hydroxylated α-Al2O3(0001) (5.1 terminal OH/nm², 5.1 bridging OH/nm²), surface Al atom (bonded to 5 O; 1.6 Å below the adsorbate-free surface's top heavy atom) beside reacted BCl3 (split into BCl2 (on O) and Cl (on Al)), coverage 0.73 per nm² by r2SCAN ΔSCF on r2SCAN+rVV10 geometries (remark: its lab check passed, but had no case like this; its calibration, in a metal, may not carry over; other products may be lower) => Al 2p3/2 core ionization energy (relative to the vacuum level of the surface with no adsorbate, calibrated using one experimental peak) 80.35 eV
adsorbate-free Al (111) facet, surface Al atom (bonded to 9 Al, and to Sn of the adsorbate; 0.1 Å above the adsorbate-free surface's top heavy atom) beside intact adsorbed Sn(NMe2)4, coverage 0.91 per nm² by RPBE ΔSCF on r2SCAN+rVV10 geometries (remark: its lab check passed, but had no case like this; partly dissociated, with a bond stretched by over 18%; at best metastable, as a reacted form is lower) => EB(Al 2p3/2) (EF = 0, calibrated to one experimental line) 72.61 eV, Al 2p3/2 CLS relative to the substrate component -0.03 eV